r2SCAN gives Hf4 P1 S5 in C2/m, monoclinic a width of hyperbolic range of 0.57 eV and a mean interband ε2 from 800 to 2500 nm of 7.5.

r2SCAN gives Nb3 Ti1 V8 in P3m1, trigonal a width of hyperbolic range of 0.00 eV and a mean interband ε2 from 800 to 2500 nm of 54.

r2SCAN gives In5 Pd1 Rh4 in P4/mmm, tetragonal a width of hyperbolic range of 0.00 eV and a mean interband ε2 from 800 to 2500 nm of 27.

r2SCAN predicts that Cu5Si in P4/mmm has a width of hyperbolic range of 0.00 eV and a mean interband ε2 from 800 to 2500 nm of 44.

r2SCAN predicts that Pt2 Sc1 Zn2 Zr1 in P-3m1, trigonal has a width of hyperbolic range of 0.00 eV and a mean interband ε2 from 800 to 2500 nm of 42.

r2SCAN predicts that YPd15Sb4 in P4/mmm has a width of hyperbolic range of 0.00 eV and a mean interband ε2 from 800 to 2500 nm of 36.

r2SCAN predicts that Au2 Ge4 Hf1 Zr1 in P4mm, tetragonal has a width of hyperbolic range of 0.00 eV and a mean interband ε2 from 800 to 2500 nm of 45.

r2SCAN gives In1 Rh2 W1 in P4/mmm, tetragonal a width of hyperbolic range of 0.00 eV and a mean interband ε2 from 800 to 2500 nm of 32.

r2SCAN gives Ca3 Ge2 Pd4 in C2/m, monoclinic a width of hyperbolic range of 0.50 eV and a mean interband ε2 from 800 to 2500 nm of 27.

r2SCAN predicts that Ba2 Ge3 Pt4 Zn1 in P-4m2, tetragonal has a width of hyperbolic range of 0.00 eV and a mean interband ε2 from 800 to 2500 nm of 32.

r2SCAN gives Fe7Co2 in P-3m1 a width of hyperbolic range of 0.00 eV and a mean interband ε2 from 800 to 2500 nm of 27.

r2SCAN gives Al1 Ca1 Ga1 Ir1 in C2/m, monoclinic a width of hyperbolic range of 0.00 eV and a mean interband ε2 from 800 to 2500 nm of 28.